Calculated properties

Nb3AtBr7 [P3m1] / r2SCAN+rVV10 / size of the spin moment per niobium atom with spin-orbit interaction included: 0.18 Bohr magnetons
VPd4Au [Pmmm] / r2SCAN / orbital-resolved DOS at EF for V 3d (eV⁻¹ per V atom): 1.39 / orbital-resolved DOS at EF for Pd 4d (eV⁻¹ per Pd atom): 0.36 / orbital-resolved DOS at EF for Au 5d (eV⁻¹ per Au atom): 0.16
La6In5Sn [Cmmm] / r2SCAN / reflectivity at 450 nm: 57 % / reflectivity at 550 nm: 58 % / reflectivity at 633 nm: 61 % / reflectivity at 650 nm: 62 %
MgTeO3 [Pnma] / r2SCAN / E_form: -1.85 eV per atom